{"formula": "tetragonal ordered Na0.5Li2.5TeF", "sg": "I4/mmm, No. 139", "xc": "DFT-HSE06", "bulk modulus K [GPa]": 41}
{"formula": "hexagonal NbBC", "sg": "P-6m2, No. 187", "xc": "DFT-HSE06", "bulk modulus K [GPa]": 304}
{"formula": "monoclinic Ru2P3N", "sg": "Pm, No. 6", "xc": "MACE-MPA-0 (machine-learned potential)", "bulk modulus K [GPa]": 147}
{"formula": "chalcopyrite BeSiAs2", "sg": "I-42d, No. 122", "xc": "MACE-MPA-0+D3(BJ) (machine-learned potential)", "bulk modulus K [GPa]": 88}
{"formula": "orthorhombic intermetallic Sr2IrAuIn4", "sg": "Amm2, No. 38", "xc": "PET-OMat-S (machine-learned potential)", "bulk modulus K [GPa]": 50}
{"formula": "orthorhombic Rb2PdSSe", "sg": "Imm2, No. 44", "xc": "DFT-PBEsol", "bulk modulus K [GPa]": 32}
{"formula": "chalcopyrite ZnGeSb2", "xc": "DFT-PBEsol", "bulk modulus K [GPa]": 52}
{"formula": "trigonal ZrTa7C4 (zirconium tantalum carbide)", "sg": "P3m1, No. 156", "xc": "PET-MAD-S 1.6 (machine-learned potential)", "bulk modulus K [GPa]": 233}